Calculated properties

PBEsol run on AlZnY₂ (space group Amm2) finished: energy difference ΔE with respect to the Fm-3m phase = 41.72 meV per atom, Poisson's ratio ν_H in the Hill approximation = 0.256, longitudinal wave speed c_L in a polycrystal = 4.793 km s⁻¹, v_t (polycrystal) = 2.743 km s⁻¹, Debye temperature (elastic) = 318.2 K
PBEsol run on Rb2O (space group P63/mmc) finished: energy difference ΔE with respect to the Fm-3m phase = 21.41 meV per atom
WC run on Li₂O (dilithium oxide) (space group P4₂/mnm), input structure in space group 58, Pnnm (remark: doubtful: it includes the strain energy of another functional's geometry) finished: energy difference ΔE with respect to the Fm-3m phase = 60.64 meV per atom